Simulation summary

With r²SCAN, we obtain for Yb₂Sn (P6₃/mmc) a plasma frequency of 1.55 eV, a rms Fermi velocity of 2.09 ×10⁵ m/s, a resistivity times mean free path of 56.1 ×10⁻¹⁶ Ω m², a lowest plasma frequency of 1.55 eV, a highest plasma frequency of 1.56 eV and a resistivity times mean free path along best axis of 48.2 ×10⁻¹⁶ Ω m².

Calculations on Sc₂AsSe (P6₃/mmc) with r²SCAN yield a plasma frequency of 3.59 eV, a rms Fermi velocity of 4.35 ×10⁵ m/s, a resistivity times mean free path of 17.5 ×10⁻¹⁶ Ω m², a lowest plasma frequency of 1.91 eV, a highest plasma frequency of 4.19 eV and a resistivity times mean free path along best axis of 13.3 ×10⁻¹⁶ Ω m².

Calculations on Ni₇Rh₂Pd (P-1) with r²SCAN yield a plasma frequency of 4.68 eV, a rms Fermi velocity of 3.18 ×10⁵ m/s, a resistivity times mean free path of 8.76 ×10⁻¹⁶ Ω m², a lowest plasma frequency of 4.61 eV, a highest plasma frequency of 4.80 eV and a resistivity times mean free path along best axis of 7.91 ×10⁻¹⁶ Ω m².

With r²SCAN, we obtain for Sr₂Ag₆Sn (P-3m1) a plasma frequency of 3.98 eV, a rms Fermi velocity of 6.02 ×10⁵ m/s, a resistivity times mean free path of 21.3 ×10⁻¹⁶ Ω m², a lowest plasma frequency of 3.79 eV, a highest plasma frequency of 4.35 eV and a resistivity times mean free path along best axis of 18.5 ×10⁻¹⁶ Ω m².

With r²SCAN, we obtain for HfTi₄S₈ (R-3m) a plasma frequency of 2.96 eV, a rms Fermi velocity of 3.60 ×10⁵ m/s, a resistivity times mean free path of 22.6 ×10⁻¹⁶ Ω m², a lowest plasma frequency of 2.17 eV, a highest plasma frequency of 3.29 eV and a resistivity times mean free path along best axis of 18.4 ×10⁻¹⁶ Ω m².

Calculations on MgNiGe (Pnma) with r²SCAN yield a plasma frequency of 4.56 eV, a rms Fermi velocity of 5.55 ×10⁵ m/s, a resistivity times mean free path of 14.2 ×10⁻¹⁶ Ω m², a lowest plasma frequency of 3.40 eV, a highest plasma frequency of 5.57 eV and a resistivity times mean free path along best axis of 9.92 ×10⁻¹⁶ Ω m².

Calculations on Mg₂Zr₂Zn (I4/mmm) with r²SCAN yield a plasma frequency of 3.48 eV, a rms Fermi velocity of 3.99 ×10⁵ m/s, a resistivity times mean free path of 17.8 ×10⁻¹⁶ Ω m², a lowest plasma frequency of 1.70 eV, a highest plasma frequency of 4.09 eV and a resistivity times mean free path along best axis of 12.8 ×10⁻¹⁶ Ω m².

Calculations on La4MgIn3 (I4/mmm) with r²SCAN yield a plasma frequency of 2.45 eV, a rms Fermi velocity of 2.83 ×10⁵ m/s, a resistivity times mean free path of 27.0 ×10⁻¹⁶ Ω m², a lowest plasma frequency of 2.43 eV, a highest plasma frequency of 2.49 eV and a resistivity times mean free path along best axis of 26.1 ×10⁻¹⁶ Ω m².

With r²SCAN, we obtain for Ba3Mg2Au4Ga2 (P-3m1) a plasma frequency of 3.53 eV, a rms Fermi velocity of 4.75 ×10⁵ m/s, a resistivity times mean free path of 22.0 ×10⁻¹⁶ Ω m², a lowest plasma frequency of 3.08 eV, a highest plasma frequency of 3.74 eV and a resistivity times mean free path along best axis of 20.7 ×10⁻¹⁶ Ω m².

Calculations on Ta₃Mn (P4/mmm) with r²SCAN yield a plasma frequency of 6.12 eV, a rms Fermi velocity of 6.15 ×10⁵ m/s, a resistivity times mean free path of 8.41 ×10⁻¹⁶ Ω m², a lowest plasma frequency of 4.72 eV, a highest plasma frequency of 6.71 eV and a resistivity times mean free path along best axis of 7.14 ×10⁻¹⁶ Ω m².

Calculations on Sc₃Fe₂Ga₆ (Pnma) with r²SCAN yield a plasma frequency of 0.96 eV, a rms Fermi velocity of 1.14 ×10⁵ m/s, a resistivity times mean free path of 66.7 ×10⁻¹⁶ Ω m², a lowest plasma frequency of 0.92 eV, a highest plasma frequency of 0.99 eV and a resistivity times mean free path along best axis of 63.2 ×10⁻¹⁶ Ω m².

Calculations on YPd₂Ga₃ (P6/mmm) with r²SCAN yield a plasma frequency of 5.55 eV, a rms Fermi velocity of 7.77 ×10⁵ m/s, a resistivity times mean free path of 13.3 ×10⁻¹⁶ Ω m², a lowest plasma frequency of 5.52 eV, a highest plasma frequency of 5.61 eV and a resistivity times mean free path along best axis of 13.2 ×10⁻¹⁶ Ω m².